Task: estimate the DFT (r2SCAN) result for Ag<sub>3</sub>AuPd<sub>2</sub> (Cmmm).
Answer: main component V<sub>zz</sub> of the EFG tensor at Au 8.98 ×10²¹ V/m² and η<sub>Q</sub>(Au) 0.02

Task: estimate the r2SCAN with spin–orbit coupling result for AgCFeSc<sub>2</sub> (P4/mmm).
Answer: μ<sub>orb</sub> of Fe (spins ∥ c) 0.050 Bohr magnetons and iron orbital moment m<sub>orb</sub> for S ∥ a 0.024 Bohr magnetons

Task: estimate the HSE06 with spin–orbit coupling result for O<sub>6</sub>Re<sub>2</sub>Sb (C2/c).
Answer: undoped Seebeck coefficient α at 300 K (scattering rate ∝ DOS) 4 μV K⁻¹

Task: estimate the DFT (r2SCAN) result for Au<sub>2</sub>Ga<sub>4</sub>Y<sub>3</sub> (C2/m).
Answer: main component V<sub>zz</sub> of the EFG tensor at Au 37.2 ×10²¹ V/m², η<sub>Q</sub>(Au) 0.18, absolute value of eQV_zz/h at the gold nucleus 492 MHz and highest-frequency Au NQR line 247 MHz